Computed values

Crystal  Case  Method  Remark  Energy of adsorption (negative = exothermic) [eV]
CH3CH(CH3)OH adsorbed on the Mo(110) surface with 2.3 preadsorbed EtCp ligands per nm²  A = 1.75 nm²  optB88-vdW//rev-vdW-DF2  the same calculation in rev-vdW-DF2 missed its lab check on clean surfaces  -0.77
RuCp2 adsorbed on Ru(10-15) precovered with 8.9 CO per nm²  A = 1.69 nm²  optB88-vdW//rev-vdW-DF2  the same calculation in rev-vdW-DF2 missed its lab check on clean surfaces; an adsorbate's ring lies on the surface, and has nearly left its metal  -1.62